Computed values

According to r2SCAN meta-GGA, SrMgIn3 in I-4m2, #119 has a volume of 28 Å³/atom.

At the HSE06 hybrid DFT level, YSI in Pmmn shows a calculated least direct gap of 3.50 eV.

At the r2SCAN+rVV10 level, Ca5Au3 in I4/mcm, #140 shows a net magnetic moment of 0.0 μB/atom.

At the Boltzmann equation in r2SCAN+rVV10 level, chalcopyrite MgGeP2 shows a share of the lattice thermal conductivity that is tunnelling between modes at 300 K by the Boltzmann equation in r2SCAN of 0.95 %, a ratio of the best direction's lattice thermal conductivity to the worst's at 300 K by the Boltzmann equation in r2SCAN of 1.15, a lattice thermal conductivity in its worst direction at 300 K by the Boltzmann equation in r2SCAN of 21.69 W/(m K), a mean width of the phonons, as a share of their frequency, at 300 K by the Boltzmann equation in r2SCAN of 0.70 % and a mean lattice thermal conductivity at 300 K by the Boltzmann equation in r2SCAN of 22.74 W/(m K).

According to r2SCAN meta-GGA, Ti2Mn3Ge in P63/mmc has a mean absorption of a small sphere in water from 400 to 700 nm of 12.4 μm² per μm³.

According to r2SCAN meta-GGA, Fe6BP in C2, #5 has a net magnetic moment of 1.8 μB/atom.

According to r2SCAN+DMFT at 600 K with a fixed double counting, KMnTe2 in I-4m2, #119 has a resistivity's change with a tenth of the assumed scattering rate of 9 %, a paramagnet's power factor at 600 K by DMFT of 0.8 μW/(cm K²) and a paramagnet's electronic thermal conductivity at 600 K by DMFT of 3.7 W/(m K).

At the r2SCAN+U level, Ni7O8 in Fm-3m shows a volume of 10 Å³/atom.

At the r2SCAN meta-GGA level, LaYO2(O2) in Cm, #8 shows a formation energy of -3.2 eV/atom.

At the r2SCAN meta-GGA level, LiPtIn4 in I4/mcm, #140 shows a shear modulus of 18 GPa and a Young's modulus of 50 GPa.

At the r2SCAN+rVV10 level, Sn5S6 in C2/m, #12 shows a volume of 24 Å³/atom.

According to HSE06 hybrid DFT, SrO3 in Aea2 has a calculated least direct gap of 4.48 eV.

At the TASK level, Zn2P2S6 in C2/m, #12 shows a calculated excess of the least direct gap over the band gap in TASK of 0.09 eV.

At the r2SCAN meta-GGA level, the Ca3Ta2O8(211) surface in I41/a, #88 shows a surface energy of 1.0 J/m2.

At the Boltzmann equation in r2SCAN level, ordered Mg0.5Zn0.5Te in P-4m2, #115 shows a share of the lattice thermal conductivity that is tunnelling between modes at 300 K by the Boltzmann equation in r2SCAN of 0.00 %, a ratio of the best direction's lattice thermal conductivity to the worst's at 300 K by the Boltzmann equation in r2SCAN of 1.18, a lattice thermal conductivity in its worst direction at 300 K by the Boltzmann equation in r2SCAN of 10.63 W/(m K), a mean width of the phonons, as a share of their frequency, at 300 K by the Boltzmann equation in r2SCAN of 0.80 % and a mean lattice thermal conductivity in r2SCAN at 300 K of 11.9 W/(m K).

According to r2SCAN0, Ca3Ga4O9 in Cmm2, #35 has a static dielectric constant of 10.

At the Meep, on r2SCAN with the gap of HSE06 level, triclinic Sr2V2O7 shows a wire-grid extinction ratio at 193 nm of 25.2 dB and a wire-grid transmittance at 193 nm of 34 %.

According to r2SCAN+rVV10, the Na3CuTe2(101) surface in Pnma, #62 has an ionization energy of 2.3 eV.

At the r2SCANh level, BaBi2O6 in P-31m shows a calculated least direct gap of 2.80 eV, a density of 6.95 g/cm³ and an energy above competing phases of -5 meV/atom. As measured, it has an optical gap of 1.93 eV (diffuse reflectance).

At the HSE06 hybrid DFT level, Ag2InAlSe4 in I-4, #82 shows a net magnetic moment of 0.0 μB/atom.

According to r2SCAN+rVV10, the (0001) surface of Li2BaMg2Ge2 in R-3m has a surface energy of 0.8 J/m2.

According to r2SCAN meta-GGA, Ti3InC4 in Pm-3m, #221 has a formation energy of -0.2 eV/atom.

According to r2SCAN+rVV10, CaY2Ge4O12 in P4/nbm, #125 has a net magnetic moment of 0.0 μB/atom.

At the r2SCAN meta-GGA level, the Pt8Si2B(111) surface in C2/m, #12 shows a surface energy of 1.7 J/m2.